We ran mBJ on ordered Cd₀.₇₅Zn₀.₂₅Te₀.₅Se₀.₅ (No. 6) and found that its effective mass of electrons is 0.18 m0. We ran HSE03 on ZrCrCN (No. 156) and found that its calculated VBM–CBM gap is 0.00 eV. We ran SevenNet-0 (machine-learned potential) on BaSrNbTiO₆ (No. 123) (superlattice with 2/2 periodicity) and found that its compression modulus is 159 GPa. We ran DFT (r2SCAN) on a sheet of TaS2 (two layers, turned 180°, S over S) and found that its vacuum work function is 6.08 eV. We ran rev-vdW-DF2 on an isolated sheet of PbSe (lead monoselenide) (two monolayers stacked with a 180° twist, lead above lead) and found that its interlayer binding energy of the bilayer is 0.310 J/m^2. When Nb₂TiCN₂ (No. 6) is calculated with DFT (r2SCAN), the mean bond length at the Nb site for 3-fold coordination is 2.112 Å. We ran PBE+D3(BJ) on an isolated sheet of AsSbSe₂Te (remark: doubtful) and found that its VBM depth below vacuum is 5.42 eV. When ordered HfSTe₀.₅Se₀.₅ (No. 156) (superlattice with 1/1 periodicity) is calculated with rev-vdW-DF2, the volume is 24.8 Å³ per atom. We ran PET-OMAD-S+D3(BJ) (machine-learned potential) on Ga4PAs2Sb (Amm2) and found that its formation energy per atom is -0.21 eV per atom. When ordered Ba₀.₅Sr₀.₅CaNCl (No. 160) (superlattice with 1/1 periodicity) is calculated with PET-MAD-S 1.6+D3(BJ) (machine-learned potential), the G_VRH is 36.41 GPa, the polycrystalline Young's modulus (Hill) is 89.42 GPa, the elastic constant C11 is 102.7 GPa, the elastic constant C12 is 31.08 GPa, the elastic constant C13 is 29.72 GPa and the elastic constant C33 is 107.0 GPa. We ran optB88-vdW on ordered Y₃Al₀.₅Ga₀.₅C (No. 225) (superlattice with 1/1 periodicity) and found that its volume is 23.0 Å³ per atom. We ran DFT (PBE) on Hf₂CN (No. 12) and found that its near-Fermi-level density of states (DOS, window half-width ≈ 0.4 eV) is 0.230 states/eV per atom.